According to r²SCAN with HSE06 band edges, the point defect F_O in YBO2Se (space group Cmc2_1, #36) (at (0, 0.12, 0.52), Wyckoff 4a) has a number of unpaired electrons (q = +1) of 0.00, a number of unpaired electrons (q = 0) of 1 and a number of unpaired electrons (q = -1) of 0.00.
According to HSE, the (112) face of CaSn4Te5 (space group I4/mmm, #139) (terminated by a half-occupied layer of CaTe, with SnTe beneath, from the bulk band edges) has an E_vac − E_CBM of 3.45 eV.
At the HSE level, the (0001) surface of MgPdF6 (space group R-3) (ending in half a plane of Mg over 3 F, from the bulk band edges) shows an E_vac − E_CBM of 7.69 eV.
According to HSE, the (101) face of stannite-type CuZn2GaSe4 (terminated by a half-occupied layer of Cu, with Se beneath, from the bulk band edges) has an E_vac − E_CBM of 4.01 eV.
According to r²SCAN with HSE06 band edges, the point defect N_i in Li8N2Te (space group I4_1md, #109) (defect formation energy minimized over growth conditions) has a defect formation energy with EF halfway between the VBM and CBM of 2.03 eV.
At the r²SCAN level, the (10-11) surface of Be3N2 (space group P63/mmc) (ending in half a plane of N over 2 Be, from the bulk band edges) shows an ionization potential (IP) of 5.14 eV.
According to r²SCAN, a random solid solution of Fe0.75Nb1.25O5 (space group C2/c, #15) has an atomic volume of 10.9 A^3/atom.
At the r²SCAN level, the (110) face of HfZr2Si2 (space group P4/mbm, #127) (Zr-terminated, with 2 Hf beneath and, on the other side, Si-terminated, with Zr2Si2 beneath) shows an avg. surface energy γs of 2.32 J/m^2 and an azimuthally averaged mean surface stress (tensile > 0) of 2.0 N/m.